{"compound": "2×1-reconstructed Si(100) slab with both atoms of every dimer singly F-terminated", "system": "C atom (bonded to 3 H and N; C-N 1.47 Å; one of 2 alike) of intact adsorbed ZrCp(NMe2)3, at a coverage of 0.85/nm²", "method": "r2SCAN on r2SCAN+rVV10 geometries", "remark": "at best metastable, as a reacted form is lower", "Bader charge of C (ground state) [e]": 0.35, "Bader charge of C (with the core hole, counting its charge) [e]": -0.81, "adsorbate's gain of Bader electrons with the core hole (which overstates the charge transfer)": 0.17, "range of the initial-state C 1s shifts over the like atoms (highest less lowest) [eV]": 0.17}
{"compound": "amorphous-phase Ga2O3", "system": "O atom (of a hydroxyl; neighbours Ga at 1.89 Å (which has 4 O), Ga at 2.05 Å (5 O); H at 0.985 Å; 0.99 Å from the defect) at interstitial H (charge -1; as a hydroxyl; nearest metals Ga at 2.3 Å, Ga at 2.3 Å, Ga at 2.4 Å, Ga at 2.5 Å and Ga at 2.9 Å)", "method": "DFT-r2SCAN", "remark": "such values missed their lab check; a learned potential made the glass; metals trap two of the electrons; includes a lasting rearrangement of the glass; the sign means little, as η is near 1", "quadrupole coupling C_Q of ¹⁷O [MHz]": 5.46, "field-gradient asymmetry η": 0.83}
{"compound": "cyclo[C(CHCH2)CCCHCH]* → cyclo[C(CHCH)CCCHCH]* + H* on the Al-terminated (100) surface of NiAl", "method": "optB88-vdW//rev-vdW-DF2", "remark": "the same calculation in rev-vdW-DF2 missed its lab check", "activation barrier from the adsorbed reactant [eV]": 0.66}
{"compound": "sulfur-doped 4H-SiC (P6_3mc) containing 1.3×10²¹ cm⁻³ of substitutional S_Si (2.78% of that sublattice)", "system": "neutral dopants in a periodic supercell, hexagonal site with 4 C neighbours, lattice fixed at the undoped host's r2SCAN values, site symmetry m, without spin-orbit coupling", "method": "LAK on r2SCAN geometries", "remark": "not checked against measurements", "calculated band gap of the undoped host [eV]": 3.008}
{"compound": "(0001) face of beta-Si3N4 bearing 6.0 NH2 and 6.0 NH species per square nanometre", "system": "C atom (in C13H17HfO; bonded to 3 H and C; one of 2 alike) of the adsorbed product of the step N-H* + Hf(MeCp)2Me(OMe) → N-Hf(MeCp)2(OMe)* + CH4, at a coverage of 0.67/nm²", "method": "r2SCAN ΔSCF on r2SCAN+rVV10 geometries", "remark": "not checked against measurements; the product may have lower forms", "initial-state part of the C 1s shift (relative to C bonded to 3 H and C in gaseous Hf(MeCp)2Me(OMe)) [eV]": -0.02}
{"compound": "reaction Ru(C2H5)Cp(CO)2* → Ru(cyclo[CCHCHCHCH])(C2H5)(CO)2* + H* on Ru(0001) precovered with 7.5 NH per nm²", "system": "1.59 nm² surface supercell", "method": "harmonic transition-state theory on optB88-vdW//rev-vdW-DF2", "remark": "the same calculation in rev-vdW-DF2 missed its lab check on clean surfaces' barriers; the layer has a lower arrangement that the search missed; may be too fast, as any rise to the separated fragments isn't counted", "log10 of the forward rate constant in s⁻¹ (200 °C)": 6.1, "log10 of the forward rate constant in s⁻¹ (300 °C)": 7.2, "log10 of the forward rate constant in s⁻¹ (400 °C)": 7.9, "log10 of the reaction probability per collision from the gas (300 °C, if the layer doesn't block it)": 0.0}
{"compound": "indium gallium zinc oxide (ZnInGaO4)", "space_group": "R3m", "system": "point defect Sn(Ga), single-mode RTA at T = 300 K, ordered approximant, net defect charge +1 e, 1×10²⁶ defects/m³, e-ph scattering omitted", "method": "PBEsol (partly with r2SCAN force constants) + T-matrix and Boltzmann transport", "remark": "the same calculation in r2SCAN missed its lab check on dopants that give free carriers; the defect's scattering is probably a little low; the real, disordered material conducts heat much less well", "phonon mean free path (below which 50% of the heat is carried) [nm]": 190}
{"compound": "bare iridium (111) substrate", "system": "band of the bend of CH bonded to two C and Ir (mixed with the C-C stretch of CH bonded to two C and Ir; bend of CH bonded to two C and Ru; the 3rd highest in wavenumber of 5 such; 2 modes per cell) at the reacting site after the step RuCp2 → Ru(C5H5)* + C5H5*, 1.0 nm² supercell", "method": "rev-vdW-DF2", "remark": "not checked against measurements; the product may have lower forms", "infrared intensity (per cell, field normal to the surface) [km/mol]": 0.1}
{"compound": "fluorinated anatase TiO2(101), with 5.2 terminal F and 5.2 bridging F per nm², after adsorbing 0.9 HF per nm²", "system": "removal of one surface atom as TiF4(g), surface unit cell of 1.16 nm²", "method": "r2SCAN+rVV10", "remark": "not checked against measurements; an upper bound", "removal energy (at the easiest site found, with any ligands taken from the surface) [eV]": 2.18}
{"compound": "an O vacancy in amorphous In-Ga oxide (In:Ga = 3:1)", "system": "180-atom sample no. 2", "method": "HISS + transition-state theory with r2SCAN prefactors", "remark": "a learned potential made the glass; not checked against measurements", "log10 of the diffusivity's Arrhenius prefactor in cm²/s (charge +2, 100 to 400 °C)": -0.2}
{"compound": "perovskite-phase SrTiO3 with 2 sodium substituted for strontium and 1 oxygen vacancy for every 8 formula units", "system": "zero-stress geometry in P1, lowest-energy atomic arrangement found, axes chosen so that apc ≤ bpc ≤ cpc", "method": "DFT-PBEsol", "remark": "not checked against measurements; its symmetry isn't settled", "lattice constant a [Å]": 3.868, "lattice constant b [Å]": 3.877, "lattice constant c [Å]": 3.897, "volume per formula unit [Å³]": 58.44, "mean bond angle at the anions that join octahedra [degrees]": 170.6, "largest deviation of a cell angle from 90° [degrees]": 0.1}
{"compound": "an adatom of Ge on free-standing monolayer h-BN", "method": "DFT-HSE06", "remark": "not checked against measurements", "binding energy of the free neutral atom to the sheet (positive if bound) [eV]": 0.36}
{"compound": "bare In0.5Ga0.5As(110) surface", "system": "O atom (bonded to O, and to Ga and In of the surface) of intact adsorbed O2, at a coverage of 0.69/nm²", "method": "r2SCAN ΔSCF on r2SCAN+rVV10 geometries", "remark": "its lab check passed, but had no case like this; the alloy is an ordered stand-in; a bond of the surface opens; less sure, as electrons probably drifted into a level that the hole pulls down", "core-level O 1s binding energy (from the vacuum level of the adsorbate-free surface, calibrated to one measured line) [eV]": 536.24}
{"compound": "AlN(0001) surface with three F atoms per four surface Al atoms", "system": "surface Al atom (bonded to 3 N and F; 1.8 Å below the adsorbate-free surface's top heavy atom) beside reacted SiH2Cl2 (split into ClH2Si (on Al and F) and Cl (on Al)), at a coverage of 1.00/nm²", "method": "HSE06 ΔSCF on r2SCAN+rVV10 geometries", "remark": "its lab check passed, but had no case like this; the slab has an unscreened polarization field; the slab's own field lowers the top's lines by roughly 0.55 eV against the substrate's; other products may be lower", "core-level Al 2p3/2 binding-energy shift (relative to the substrate's own line) [eV]": 0.90}
{"compound": "4H-silicon carbide", "system": "complex of a C-site vacancy and a vanadium-for-Si substitution, C_h plus Si_h, net spin 0 μB at charge -1, 1 μB at charge -2, metastable at charge -2", "method": "HISS", "remark": "such barriers missed their lab check, and real ones can be far lower", "Marcus capture barrier (electron capture at charge -1) [eV]": 0.09}
{"compound": "otherwise clean Si0.5Ge0.5(001)(2×1)", "system": "reaction Cl* + H* → HCl(g) (recombinative desorption) at the two atoms of one dimer (Si-Cl and Si-H), surface cell area 2.46 nm²", "method": "transition-state theory on RPBE//r2SCAN+rVV10", "remark": "r2SCAN+rVV10 missed its lab check on barriers; a lower path may exist; one random arrangement of the alloy; the saddle may be that of another motion", "log10 of the rate constant of crossing the barrier in s⁻¹ (400 °C)": -3.8, "log10 of the rate constant of crossing the barrier in s⁻¹ (600 °C)": 0.5, "log10 of the rate constant of crossing the barrier in s⁻¹ (800 °C)": 3.3, "log10 of the rate constant of crossing the barrier in s⁻¹ (1000 °C)": 5.1}
{"compound": "S3SeZn4", "space_group": "P-43m", "system": "point defect Na(i), ordered phase of the alloy", "method": "HSE06 + a hydrogenic model with r2SCAN's band mass", "remark": "a lower state may be missing; the host's gap may be too narrow; this method missed its lab check", "transition level above valence band (+1/0) [eV]": 3.00, "transition level below conduction band (+1/0) [eV]": 0.03}
{"compound": "In-Ga-Zn oxide (amorphous, 2:1:3 metal atomic ratio)", "system": "O atom (neighbours In at 2.14 Å (which has 5 O), In at 2.24 Å (6 O), In at 2.26 Å (5 O), In at 2.30 Å (6 O)), quenched, defect-free, sample ID 4", "method": "LAK ΔSCF on r2SCAN geometries", "remark": "not checked against measurements; a learned potential made the glass", "core-level O 1s binding-energy shift (relative to its element's mean in the defect-free film) [eV]": -0.04}
{"compound": "CH2NH* fragmentation step giving CH2* + NH* on a Ti5Si3(0001) slab with an Si/Ti mixed termination", "method": "optB88-vdW//rev-vdW-DF2", "remark": "the same calculation in rev-vdW-DF2 missed its lab check; the program warned about an electronic state", "activation barrier from the adsorbed reactant [eV]": 0.75, "energy of the transition state relative to the gas-phase reactant [eV]": -1.99}
{"compound": "Ge(100)-p(2×2) (clean, buckled dimers)", "system": "C atom (in C6H18N3Ti; bonded to 3 H and N; one of 6 alike) of the adsorbed product of the step Ti(NMe2)4 → Ti(NMe2)3* + NMe2*, at a coverage of 0.78/nm²", "method": "HSE06 ΔSCF on r2SCAN+rVV10 geometries", "remark": "not checked against measurements; the product may have lower forms", "core-level C 1s binding-energy shift (relative to C bonded to 3 H and N in gaseous Ti(NMe2)4, a mean over 8 such atoms) [eV]": -0.22}
{"compound": "amorphous Ga-Zn-O with Ga:Zn = 2:1", "system": "O atom (bonded to 2 Ga and 1 Zn at 1.83 to 1.96 Å), quenched, defect-free, sample ID 7", "method": "LAK on r2SCAN geometries", "remark": "such values missed their lab check; a learned potential made the glass", "quadrupole coupling C_Q of ¹⁷O [MHz]": 5.52}
{"compound": "rutile tin dioxide", "space_group": "P42/mnm", "system": "Ga(Sn)–Ga(Sn) center, charge -1, spin 1/2, about Cs symmetry, nucleus: Ga with 6 O at 1.92 to 2.17 Å, part of the defect, 2.17 Å from the atom with the most spin", "method": "DFT-HSE06", "remark": "the isotropic part lacks core polarization", "principal ⁶⁹Ga hyperfine value (smallest in size) [MHz]": -31.6, "principal ⁶⁹Ga hyperfine value (middle in size) [MHz]": -32.0, "principal ⁶⁹Ga hyperfine value (largest in size) [MHz]": -32.5}
{"compound": "gas-phase dissociation TaCl4(Me-amd)⁻ → TaCl4⁻ + Me-amd", "system": "Me-amd: N,N'-dimethylacetamidinato", "method": "ωB97M-V//ωB97X-D3(BJ)", "remark": "not checked against measurements; a ground state's spin is unsure", "dissociation energy at 0 K [eV]": 4.10}
{"compound": "inward diffusion of N at the Al-terminated Al3Ti(110) surface", "system": "the most weakly bound atom of an adsorbed layer of 10.0 N atoms/nm² (7 per cell), with the others left on the surface, from its most stable site up to 2.15 Å deep to that 2.15 to 5 Å deep", "method": "BEEF-vdW on rescaled rev-vdW-DF2 geometries", "remark": "not checked against measurements; the layer reconstructs the surface, and other reconstructions may be lower; a whole plane shifted sideways, so it may depend on the slab's size; metastable, as a structure with a displaced host atom lies lower; the saddle leads to a state with a displaced host atom; not the effective barrier, as the route passes a lower minimum that would trap the atom", "energy of the saddle point relative to the starting site (without zero-point energy) [eV]": 1.57}
{"compound": "3-atom Sb cluster on bare distorted cubic TaN(100)", "system": "lowest total energy among the structures sampled, no cluster-surface reaction", "method": "RPBE", "remark": "the same calculation in r2SCAN+rVV10 missed its lab check; a soft, vacancy-free slab, unlike the real crystal", "binding energy per atom against isolated adatoms (positive if bound) [eV]": 0.41, "energy to detach one atom as an isolated adatom [eV]": 0.49}
{"compound": "V at the Σ3 (112)[1-10] symmetric tilt grain boundary in bcc Mo", "system": "substituting on the most compressed Mo site, one solute atom per 0.73 nm²", "method": "DFT-r2SCAN", "remark": "this method missed its lab check", "segregation energy from a substitutional site in bulk Mo (negative if bound) [eV]": 0.11}
{"compound": "O-vacancy center plus extra F in the near-interface region of the GeO2/Ge(001) structure", "system": "0.4 Å into the a-GeO2 from interface 1", "method": "DFT-HSE06", "remark": "one site in one model; not checked against measurements", "passivation reaction energy (negative if exothermic) exchanging atoms with F2 molecules (Fermi level at mid-gap of Ge) [eV]": -3.47, "passivation reaction energy (negative if exothermic) from HF, releasing 1/2 H2 (Fermi level at mid-gap of Ge) [eV]": -0.56}
{"compound": "platinum dialuminide (PtAl2)", "space_group": "Fm-3m", "system": "free-standing (100) slab, 1.67 nm thick,, 11 atomic layers, Al-terminated on both sides, T = 300 K, transport along [001]", "method": "DFT-r2SCAN", "remark": "not checked against measurements", "ballistic conductance per width [G₀/nm]": 17.0, "ballistic conductance per cross-sectional area [×10¹⁵ S/m²]": 0.788, "ratio to the bulk's ballistic conductance per area": 0.855, "ratio to the bulk's conductivity (at the same constant relaxation time)": 0.784}
{"compound": "α-quartz SiO2(0001) with 9.7 geminal silanols per nm², then modified (OH replaced by F: 6.3 per nm²)", "system": "recoil ejection of SiF2 from the surface, kick along the outward normal to the group SiF2 as a whole, which has 2 Si-O bonds to the surface and whose Si lies 1.28 Å below the highest atom, 1.44 nm² cell at 0 K, one trajectory after a recoil of 17.77 eV, the departing fragment being the kicked atoms with any ligands that hung on them, less any that have broken away", "method": "r2SCAN molecular dynamics", "remark": "may be off, as the trajectory didn't conserve energy well", "rise of the departing fragment (at 7.51 fs) [Å]": 0.53, "rise of the departing fragment (at 16.49 fs) [Å]": 1.07, "rise of the departing fragment (at 26.23 fs) [Å]": 1.53, "rise of the departing fragment (at 42.73 fs) [Å]": 2.03, "rise of the departing fragment (at 84.73 fs) [Å]": 2.50, "rise of the departing fragment (at 200.23 fs) [Å]": 3.00}
{"compound": "amorphous HfO2 with 6.7 F atoms/nm²", "system": "surface Hf atom (bonded to 3 O, 3 F and H, and to C and Zn of the adsorbate; 2.6 Å below the adsorbate-free surface's top heavy atom) beside intact adsorbed ZnEt2, at a coverage of 0.84/nm²", "method": "r2SCAN ΔSCF on r2SCAN+rVV10 geometries", "remark": "its lab check passed, but had no case like this; one small patch, and a learned potential made the glass; the surface is metastable, as it has a lower form; its calibration, in a metal, may not carry over; a bond of the surface opens; less sure for a transition metal in a compound", "core-level Hf 4f7/2 binding energy (from the vacuum level of the adsorbate-free surface, calibrated to one measured line) [eV]": 22.45}
{"compound": "β-phase ZrF4(100) with a single added ZrF4 unit", "system": "reaction Zr(CF3COO)* + F* + CF3COOH(g) → Zr(CF3COO)2* + HF(g) at the added Zr atom (originally bonded to 6 F), surface unit cell of 1.54 nm²", "method": "r2SCAN+rVV10", "remark": "not checked against measurements", "reaction energy of the ligand's uptake [eV]": -0.57}
{"compound": "aqueous cleavage of the In-O bond of In(OH)2(H2O)-OZn(OH)(H2O)2 (a cluster model of an oxide of In, Ga, Zn or Sn, such as IGZO or ITO) by F⁻", "system": "3 additional explicit H₂O, etchant at 1 mol L⁻¹, path starting with binding of the new group at the metal center", "method": "ωB97M-V/SMD//B3LYP-D4", "remark": "this method missed its lab check; includes the metal's uptake of water; the metal may hold too few waters; forms with a further bridge, which can be much lower, were left out", "electronic energy of the first intermediate relative to the separated reactants (with the bond whole and a new group other than water on the metal) [kJ/mol]": -84.2, "electronic energy of the second transition state relative to the separated reactants (2 H transfers) [kJ/mol]": -37.3, "electronic energy of the second intermediate relative to the separated reactants (with the bond whole and a new group other than water on the metal) [kJ/mol]": -56.8, "electronic energy of the third transition state relative to the separated reactants (In-O breaks) [kJ/mol]": -47.5}